DFT results

[PBE] PdPtSi2 (Pmn2_1, no. 31), under biaxial strain of -2% in the (001) plane: electronic DOS in a window of about ±0.2 eV centered on the Fermi energy = 0.256 states/eV per atom, energy difference ΔE with respect to the unstrained lattice = 9.465 meV per atom, average of the two in-plane principal stresses (tension taken as positive) = -5.067 GPa
[WC] Fe3Pt3CoMn (P-4m2, no. 115): electronic DOS in a window of about ±0.2 eV centered on the Fermi energy = 0.748 states/eV per atom, spin polarization around the Fermi energy = -31.04 %, maximum local spin moment = 3.551 μ_B
[rSCAN] InLiO (P4/mmm), +1.5% biaxial strain in the (110) plane: electronic DOS in a window of about ±0.2 eV centered on the Fermi energy = 0.128 states/eV per atom, energy difference ΔE with respect to the unstrained lattice = 2.265 meV per atom, average of the two in-plane principal stresses (tension taken as positive) = 2.012 GPa
[r²SCAN] Sn2Au3Pd3 (Pmm2, no. 25), at 12 GPa: electronic DOS in a window of about ±0.2 eV centered on the Fermi energy = 0.336 states/eV per atom
[PBE] InCuO2 (P4mm, no. 99): electronic DOS in a window of about ±0.2 eV centered on the Fermi energy = 0.380 states/eV per atom, ⟨v_F⟩ = 4.824 10⁵ m/s
[PBEsol] CdPbTe2 (R-3m, no. 166), under biaxial strain of +0.5% in the (0001) plane (remark: doubtful): electronic DOS in a window of about ±0.2 eV centered on the Fermi energy = 0.103 states/eV per atom
[r2SCAN+rVV10] AgCuCoTi (P4mm, no. 99): electronic DOS in a window of about ±0.2 eV centered on the Fermi energy = 0.884 states/eV per atom
[PBE] cubic ZrC: electronic DOS in a window of about ±0.2 eV centered on the Fermi energy = 0.153 states/eV per atom, ⟨v_F⟩ = 5.608 10⁵ m/s, isotropic shear modulus μ (Hill approximation) = 162.3 GPa, polycrystalline Young's modulus (Hill) = 391.8 GPa, C11 = 460.6 GPa, C12 = 104.2 GPa [measured: shear modulus 172 GPa (single crystal, 298 K, carbon-deficient, C/Zr 0.94-0.89), Young's modulus 410 GPa (cubic), C11 472 GPa (rock salt, single crystal), C12 98.7 GPa (rock salt, single crystal)]
[PBEsol] In2Te3, sheet, -2% biaxial strain in its plane: electronic DOS in a window of about ±0.2 eV centered on the Fermi energy = 0.395 states/eV per atom, average in-plane stress (tensile positive) = -1.911 N/m
[MS2] IrNiSi2 (Pmn21): electronic DOS in a window of about ±0.2 eV centered on the Fermi energy = 0.160 states/eV per atom
[r²SCAN] Pd4SiGe (P-6m2), on the lattice of Co4SiGe: electronic DOS in a window of about ±0.2 eV centered on the Fermi energy = 0.284 states/eV per atom
[PBE] NiTaSi (F-43m, no. 216): electronic DOS in a window of about ±0.2 eV centered on the Fermi energy = 0.743 states/eV per atom, ⟨v_F⟩ = 3.738 10⁵ m/s, isotropic shear modulus μ (Hill approximation) = 71.39 GPa, polycrystalline Young's modulus (Hill) = 190.0 GPa, C11 = 276.6 GPa, C12 = 142.2 GPa
[revPBE] CuLi4AsF3 (P6/mmm, no. 191), at 4.5 GPa: electronic DOS in a window of about ±0.2 eV centered on the Fermi energy = 0.431 states/eV per atom
[r²SCAN] PtZn2Li (Fm-3m, no. 225): electronic DOS in a window of about ±0.2 eV centered on the Fermi energy = 0.290 states/eV per atom, ⟨v_F⟩ = 10.55 10⁵ m/s
[PBEsol] ordered Sn0.375Si0.125Ge0.5 (Cm, no. 8), ε_[010] = -1.5%, uniaxial: electronic DOS in a window of about ±0.2 eV centered on the Fermi energy = 0.122 states/eV per atom, energy difference ΔE with respect to the unstrained lattice = 1.440 meV per atom, σ (uniaxial, tension positive) = -1.058 GPa
[PBEsol] Ni3Au3Sn2 (Pm), -0.5% biaxial strain in the (001) plane (remark: doubtful: the average over energy may be far from the value at the Fermi level itself, and can even change the other way): electronic DOS in a window of about ±0.2 eV centered on the Fermi energy = 0.512 states/eV per atom